Computed values

GGA-PBEsol run on CoPt4 (space group R-3m), (10-11) surface, 7.1 Å film finished: near-Fermi-level density of states (DOS, window half-width ≈ 0.2 eV) = 1.484 states/eV per atom, spin polarization near the Fermi level = -17.07 %, highest spin magnetic moment among all atomic sites = 2.007 Bohr magnetons
r2SCAN+SOC run on CaPt2Ga2 (space group P4/nmm, tetragonal), neutral calcium vacancy defect (VCa), 30-atom cell, from the pure elements (remark: doubtful: it includes the strain energy of another functional's geometry) finished: formation energy = 3.45 eV
PET-MAD-S 1.6 (machine-learned potential) run on Mo2As2P (space group Imm2, orthorhombic) finished: transverse sound velocity v_t of the polycrystalline aggregate = 3.729 km/s, Debye temperature from elastic constants = 477.1 K
HISS run on Cu4SnPb7 (space group P-43m, cubic) finished: computed energy gap = 0.00 eV
r²SCAN run on HfInSe2 (space group R3m, rhombohedral), (11-20) slab, 7.2 Å film (remark: doubtful: it includes the strain energy of another functional's geometry) finished: surface energy γ = 0.60 J/m2
GGA-PBEsol run on B20 FeSi, (001) slab, 4.4 Å film finished: highest spin magnetic moment among all atomic sites = 1.875 Bohr magnetons
PBEsol+U run on SrAl4O7 (space group C2/c, monoclinic), aluminum-site gold (AuAl) (site 1 of 2), 1 in 8 finished: computed energy gap between occupied and unoccupied states = 1.315 eV
r²SCAN run on layered antiperovskite Na4OI2, (100) slab, 11.6 Å film finished: electron affinity χ = 1.89 eV
LDA run on NiCl2 (space group P63mc), sheet, 3 layers finished: net magnetization = 0.67 μB/atom
EV93 run on Ru3PtGeSi3, thin (110)-oriented layer, about 11 Å thick, with Pb for the outermost Si (remark: doubtful) finished: near-Fermi-level density of states (DOS, window half-width ≈ 0.2 eV) = 0.375 states/eV per atom
r²SCAN run on Y2Pt2Sn (space group P4/mbm, tetragonal) finished: near-Fermi-level density of states (DOS, window half-width ≈ 0.2 eV) = 0.469 states/eV per atom
PET-MAD-S 1.6 (machine-learned potential) run on Hg2SiS4 (space group I-4), neutral S vacancy, 35-atom cell, from the pure elements finished: formation energy = 1.90 eV
r²SCAN run on Na2LiSc6Nb3N12 (space group Fmm2) (remark: doubtful) finished: electron band mass = 0.55 m_e
HSE run on Cs2Rb2HgBi2 (space group R-3m, rhombohedral), (11-20) slab, 9.5 Å film finished: mean nearest-neighbour distance = 3.326 Å, distance between the top and bottom atomic planes of the slab = 6.902 Å, smallest interatomic separation = 2.752 Å
WC run on ordered Ta0.2Nb0.8Mn (space group P4/mmm, tetragonal), (101) slab, 11.9 Å film (remark: doubtful: it includes the strain energy of another functional's geometry) finished: surface energy γ = 3.63 J/m2
r²SCAN run on Nb2O2F3 (space group C2/c, monoclinic) finished: enthalpy of formation = -3.01 eV/atom